| Formula | Space group | Case | Theory | Remark | Q (V_P mechanism, equilibrium, Mo-rich, from the most stable site) [eV] | P-rich equilibrium activation enthalpy of diffusion via V_P, with its most stable site as the zero of energy [eV] |
|---|---|---|---|---|---|---|
| molybdenum phosphide (MoP) | P$\bar{6}$m2, No. 187 | Sn impurity, rich limits from the elemental reference phases or the onset of spontaneous vacancy formation, neglecting secondary compound phases | PBEsol on r2SCAN geometries | the same calculation in r2SCAN missed its lab check | 3.77 | 5.30 |